Simulation summary

r2SCAN with a full core hole gives an O atom (neighbours Zn at 1.87 Å (which has 4 O), Zn at 1.87 Å (3 O), In at 2.05 Å (5 O); 2.54 Å from the defect) at an O vacancy (charge +2; the missing O was bonded to 1 In, 1 Ga and 1 Zn; nearest metals In at 2.1 Å, Zn at 2.2 Å, Ga at 2.4 Å, Zn at 2.9 Å and Zn at 3.0 Å) in InGaZnO₄ (amorphous) (spectral broadening 1 eV, measured ZnO peak used as the energy calibration standard) (remark: not checked against measurements; a learned potential made the glass) a peak cross-section of the O K-edge absorption (1st of 3 peaks) of 0.95 Mb, a peak cross-section of the O K-edge absorption (2nd of 3 peaks) of 0.53 Mb and a peak cross-section of the O K-edge absorption (3rd of 3 peaks) of 0.44 Mb.